Crystal	Functional	Remark	High-frequency dielectric constant	Static dielectric constant
amorphous Si57B31Al12 oxynitride with 57% N	r2SCAN+rVV10	a learned potential made the glass	3.15	6.28
amorphous Si46Al31Mg23 oxide	r2SCAN+rVV10	a learned potential made the glass	2.49	6.54
a-Al0.5N0.5	r2SCAN+rVV10	a learned potential made the glass	4.42	10.5
a-Sb0.4Se0.6	r2SCAN+rVV10	a learned potential made the glass	10.4	28.9
a-Se53Ge36P11	r2SCAN+rVV10	a learned potential made the glass	8.42	14.5
amorphous Si63Ca37 oxynitride with 48% N	r2SCAN+rVV10	a learned potential made the glass	3.34	10.2
a-Zr0.48Al0.31Hf0.21O1.14N0.47	r2SCAN+rVV10	a learned potential made the glass	5.10	22.7
a-Si0.87Ca0.13O0.48N0.93	r2SCAN+rVV10	a learned potential made the glass	3.43	7.84
amorphous Al67Sc33 oxide	r2SCAN+rVV10	a learned potential made the glass	3.29	12.1
a-S49Sb37Ge14	r2SCAN+rVV10	a learned potential made the glass	9.70	20.3
a-Se60Sb23Ga17	r2SCAN+rVV10	a learned potential made the glass	8.99	20.2
a-SiO2-K2O-ZnO (23.5 mol% ZnO and 17.6 mol% K2O, balance SiO2)	r2SCAN+rVV10	a learned potential made the glass; the cells have voids	2.39	6.61
amorphous Ti38Zr34Ta28 oxide	r2SCAN+rVV10	a learned potential made the glass	4.82	23.5
a-SiO2-Al2O3-B2O3-TiO2 (15.5 mol% Al2O3, 8.7 mol% B2O3 and 8.7 mol% TiO2, balance SiO2)	r2SCAN+rVV10	a learned potential made the glass	2.35	4.81
a-S58Ge26Te16	r2SCAN+rVV10	a learned potential made the glass	5.40	7.67
a-SiO2-Y2O3-La2O3-ZrO2 (15.9 mol% Y2O3, 11.5 mol% La2O3 and 7.6 mol% ZrO2, balance SiO2)	r2SCAN+rVV10	a learned potential made the glass	3.15	12.5